Computed values

Task: estimate the r2SCAN+rVV10 result for coherently strained Ag on Al(100) (2 monolayers).
Answer: electron work function 4.34 eV, closest film–substrate contact to Al, first film layer 2.80 angstrom, absolute value of the Hirshfeld-projected spin moment per atom, top layer 0.00 μB and d-band center (εd) of the topmost layer relative to EF -4.44 eV

Task: estimate the r2SCAN result for a free-standing [001] nanowire (d = 0.55 nm) of TiSi2 [Cmcm] (6 atoms per repeat, as Ti2Si4) (remark: this method missed its lab check on elements' work functions; magnetic here, unlike the bulk, perhaps spuriously).
Answer: Φ 4.62 eV

Task: estimate the rev-vdW-DF2 result for an adsorption layer of NO on the (210) facet of TiSi (silicon termination, cell edges b < c < a) (0.97 nm² cell) (remark: the surface itself rearranges; at best metastable in rev-vdW-DF2).
Answer: Φ at 12.3 adsorbates per nm² 6.66 eV and layer-averaged Bader charge of the adsorbates at a surface density of 12.3 nm⁻² -1.52 e

Q: What does r2SCAN give for a free-standing [110] nanowire (d = 1.03 nm) of Ag [Fm-3m] (14 atoms per repeat) (remark: this method missed its lab check on elements' work functions)?
A: The Φ is 4.18 eV.

Task: estimate the rev-vdW-DF2 result for an adlayer of HCOO on Ru(10-15) (1.35 nm² cell) (remark: lies above a mixture of thinner and denser layers in rev-vdW-DF2).
Answer: Φ at 8.1 adsorbates per nm² 4.40 eV and layer-averaged Bader charge of the adsorbates at a surface density of 8.1 nm⁻² -0.57 e

Q: What does r2SCAN+rVV10 give for a full inhibitor layer of butylamine (bound by BuNH2 → C4H10N* + ½ H2) on W(110) (clean surface) (1.48 nm² cell, 6.1 molecules per nm²) (remark: this form may be reached only by further steps)?
A: The workfunction is 2.66 eV.

Q: What does r2SCAN on rescaled PBEsol geometries give for a freestanding 0.69 nm thick membrane with (110) surface orientation, made of Pt [Fm-3m] (5 atomic layers) (remark: this method missed its lab check on elements' work functions)?
A: The Φ is 5.02 eV.

Q: What does rev-vdW-DF2 give for an adlayer of MoCp on Si-terminated tetragonal MoSi2(112) (1.24 nm² cell)?
A: The Φ at 3.2 adsorbates per nm² is 3.74 eV, the layer-averaged Bader charge of the adsorbates at a surface density of 3.2 nm⁻² is 0.12 e, the Φ at 4.0 adsorbates per nm² is 4.02 eV and the layer-averaged Bader charge of the adsorbates at a surface density of 4.0 nm⁻² is 0.07 e.

Q: What does RPBE on rescaled r2SCAN geometries give for a freestanding 0.76 nm thick membrane with (100) surface orientation, made of Rh [Fm-3m] (4 atomic layers, with 6.9 O atoms/nm² adsorbed in an ordered layer on the top face) (remark: this method missed its lab check on elements' work functions)?
A: The average work function of the top and bottom surfaces is 5.13 eV.

Q: What does rev-vdW-DF2 give for an adlayer of PhMe on Mo(110) (1.75 nm² cell)?
A: The Φ at 0.6 adsorbates per nm² is 4.33 eV, the layer-averaged Bader charge of the adsorbates at a surface density of 0.6 nm⁻² is -0.91 e, the Φ at 1.1 adsorbates per nm² is 3.99 eV, the layer-averaged Bader charge of the adsorbates at a surface density of 1.1 nm⁻² is -0.99 e, the Φ at 1.7 adsorbates per nm² is 3.63 eV and the layer-averaged Bader charge of the adsorbates at a surface density of 1.7 nm⁻² is -1.03 e.

Q: What does r2SCAN+rVV10 give for coherently strained Mo on Al(100) (1 monolayer)?
A: The electron work function is 5.01 eV, the closest film–substrate contact to Al, first film layer is 2.73 angstrom, the absolute value of the Hirshfeld-projected spin moment per atom, top layer is 0.00 μB and the d-band center (εd) of the topmost layer relative to EF is -0.21 eV.

Q: What does r2SCAN+rVV10 give for initially clean Cu(110) after adsorption of 8.4 Cl atoms per nm² (0.72 nm² cell) (remark: this method missed its lab check on level shifts)?
A: The electron work function is 6.07 eV and the Φ(modified) − Φ(unmodified) is 1.53 eV.

Q: What does r2SCAN+rVV10 give for pseudomorphic Fe on Ag(110) (1 monolayer)?
A: The electron work function is 3.97 eV, the closest film–substrate contact to Ag, first film layer is 2.63 angstrom, the QTAIM (Bader) charge per atom of the first layer is 0.38 e, the absolute value of the Hirshfeld-projected spin moment per atom, top layer is 3.36 μB and the d-band center (εd) of the topmost layer relative to EF is -1.43 eV.

Task: estimate the r2SCAN+rVV10 result for coherently strained Fe on Mo(110) (3 monolayers).
Answer: electron work function 4.28 eV, closest film–substrate contact to Mo, first film layer 2.57 angstrom, QTAIM (Bader) charge per atom of the first layer -0.04 e, absolute value of the Hirshfeld-projected spin moment per atom, top layer 3.08 μB and d-band center (εd) of the topmost layer relative to EF -1.14 eV

Q: What does rev-vdW-DF2 give for NH3 overlayer on RhAl(110) with both Al and Rh exposed (1.01 nm² cell)?
A: The Φ at 1.0 adsorbates per nm² is 4.13 eV, the layer-averaged Bader charge of the adsorbates at a surface density of 1.0 nm⁻² is -0.05 e, the Φ at 2.0 adsorbates per nm² is 3.45 eV, the layer-averaged Bader charge of the adsorbates at a surface density of 2.0 nm⁻² is 0.11 e, the Φ at 3.0 adsorbates per nm² is 3.04 eV and the layer-averaged Bader charge of the adsorbates at a surface density of 3.0 nm⁻² is 0.01 e.

Q: What does r2SCAN give for a free-standing 0.45 nm diameter [001] nanowire of TiAl [P4/mmm] (indices of the four-atom cell, 4 atoms per repeat, as Al2Ti2) (remark: this method missed its lab check on elements' work functions; magnetic here, unlike the bulk, perhaps spuriously)?
A: The Φ is 3.47 eV.

Q: What does r2SCAN+rVV10 give for a pseudomorphic Ti film on the bare TiN(100) surface (1 monolayer)?
A: The electron work function is 3.97 eV, the closest film–substrate contact to N, first film layer is 1.99 angstrom, the QTAIM (Bader) charge per atom of the first layer is 0.43 e, the absolute value of the Hirshfeld-projected spin moment per atom, top layer is 1.11 μB and the d-band center (εd) of the topmost layer relative to EF is 1.07 eV.

Q: What does r2SCAN+rVV10 give for initially clean TiN(100) after adsorption of 8.4 Br atoms per nm² (0.71 nm² cell)?
A: The electron work function is 5.78 eV and the Φ(modified) − Φ(unmodified) is 2.98 eV.

Task: estimate the r2SCAN result for a freestanding 0.7 nm thick membrane with (110) surface orientation, made of Ta [Im-3m] (3 atomic layers) (remark: this method missed its lab check on elements' work functions).
Answer: Φ 4.87 eV

Q: What does r2SCAN+rVV10 give for initially clean Ir(111) after adsorption of 11.8 Br atoms per nm² (0.76 nm² cell) (remark: a rebuilt layer, which a real surface needn't reach; this method missed its lab check on level shifts)?
A: The electron work function is 6.39 eV and the Φ(modified) − Φ(unmodified) is 0.74 eV.

Task: estimate the RPBE//r2SCAN+rVV10 result for initially clean NiAl(110) after adsorption of 4.3 Br atoms per nm² (0.92 nm² cell) (remark: r2SCAN+rVV10 missed its lab check on level shifts).
Answer: electron work function 4.19 eV and Φ(modified) − Φ(unmodified) -0.43 eV

Q: What does RPBE on rescaled r2SCAN geometries give for a free-standing [10-10] nanowire (d = 0.46 nm) of WC [P-6m2] (8 atoms per repeat, as W4C4) (remark: this method missed its lab check on elements' work functions; partly reconstructed from the ideal cut; counted from a Fermi level inside its gap)?
A: The Φ is 4.89 eV.

Task: estimate the rev-vdW-DF2 result for one zirconium atom on an unsupported 1H-NbS2 monolayer with a pair of sulfur vacancies stacked directly above one another in the two faces (where it lands, in a periodic sheet of 46 atoms).
Answer: work function Φ from the vacuum level on the atom's side 5.36 eV

Task: estimate the rev-vdW-DF2 result for atomic Ni overlayer on NiSi(111) with both Ni and Si exposed (1.16 nm² cell) (remark: the surface itself rearranges; at best metastable in rev-vdW-DF2; lies above a mixture of thinner and denser layers in rev-vdW-DF2; may be far too high, as forms that rebuild the surface were set aside).
Answer: Φ at 15.5 adsorbates per nm² 5.03 eV and layer-averaged Bader charge of the adsorbates at a surface density of 15.5 nm⁻² -0.28 e